First-principles data

Compound, Symmetry, Method, Remark, Direct absorption onset at α = 1 μm⁻¹ [eV], Calculated onset–gap separation (E_onset − E_gap) [eV], Direct absorption onset at α = 10 μm⁻¹ [eV], Direct absorption coefficient at 589 nm [per μm], η_max of an ideal 0.5 μm thick solar cell (direct transitions only) [%]
GdInO3, Pnma, r2SCAN shifted to the HSE06 gap, -, 4.67, 0.44, 5.30, 0.00, 0.0
Bi1 Br8 Cs1 Zn2, "R3̄, #148", r2SCAN+rVV10 shifted to the HSE06 gap, -, 3.79, 0.16, 4.06, 0.00, 0.3
Ga2 Ge1 O5, "Pnnm, #58", r2SCAN shifted to the HSE06 gap, -, 4.86, 0.39, 5.89, 0.00, 0.0
P2 Pb2 S6, "P2₁/c, #14", r2SCAN shifted to the HSE06 gap + SOC, -, 2.83, 0.17, 2.96, 0.00, 6.2
O12 P4 Pu1, "P1̄, #2", r2SCAN shifted to the HSE06 gap, -, 3.42, 0.09, 4.91, 0.00, 1.6
TlHSeO3, P-1, r2SCAN shifted to the HSE06 gap, -, 4.55, 0.37, 4.84, 0.00, 0.0
Ra4 Se3 Te1, "Pmmm, #47", r2SCAN+rVV10 shifted to the HSE06 gap, -, 2.91, 0.12, 3.31, 0.00, 5.8
CsCdCmSe3, Cmcm, r2SCAN+rVV10 shifted to the HSE06 gap, -, 3.09, 0.08, 3.38, 0.00, 3.7
Np1 O10 Ta3, "Fddd, #70", r2SCAN shifted to the HSE06 gap, -, 4.61, 0.56, 6.30, 0.00, 0.0
MgICl, C2/m, r2SCAN+rVV10 shifted to the HSE06 gap, -, 5.09, 0.35, 5.87, 0.00, 0.0
Na3Sc2InO6, C2/m, r2SCAN shifted to the HSE06 gap, -, 5.38, 0.15, 5.80, 0.00, 0.0
Cl8 Co2 Cs3 K1, "P3̄m1, #164", r2SCAN+U+rVV10 shifted to the HSE06 gap, -, 4.69, 0.05, 5.00, 0.00, 0.0
K3 Nd1 Se6 Y2, "C2/m, #12", r2SCAN+rVV10 shifted to the HSE06 gap, 4f levels left out, 3.44, 0.72, 3.56, 0.00, 1.3
Cs1 Lu1 Mn1 S3, "Cmcm, #63", r2SCAN+rVV10 shifted to the HSE06 gap, -, 3.41, 0.15, 3.55, 0.00, 1.7
C5H6N2O2S, P-1, r2SCAN+rVV10 shifted to the HSE06 gap, -, 3.87, 0.28, 4.41, 0.00, 0.2
ZrF4·3H2O, P-1, r2SCAN+rVV10 shifted to the HSE06 gap, -, 7.74, 0.09, 8.19, 0.00, 0.0
TlInSiS4, Pnma, r2SCAN+rVV10 shifted to the HSE06 gap, -, 3.63, 0.14, 3.94, 0.00, 0.8
B1 Ga1 Na2 Se4, "I4̄, #82", r2SCAN shifted to the HSE06 gap, -, 3.28, 0.17, 4.00, 0.00, 2.3
Ac2ScMoO6, P21/c, r2SCAN+U shifted to the HSE06 gap, -, 3.29, 0.51, 3.54, 0.00, 2.3
Ba1 Cu1 F6 Na1, "P312, #149", r2SCAN shifted to the HSE06 gap, -, 4.28, 0.01, 4.36, 0.00, 0.0
orthorhombic perovskite NaUO₃, -, r2SCAN+U shifted to the HSE06 gap, -, 4.93, 1.16, 5.23, 0.00, 0.0
C₂H₆N₂S, "P1̄, #2", r2SCAN+rVV10 shifted to the HSE06 gap, -, 5.09, 0.13, 5.26, 0.00, 0.0
F6 N1 Rb1, "R3̄, #148", r2SCAN shifted to the HSE06 gap, -, 4.90, 0.28, 5.62, 0.00, 0.0
Au1 Ga1 S2, "Fdd2, #43", r2SCAN shifted to the HSE06 gap, -, 3.03, 0.44, 3.52, 0.00, 3.5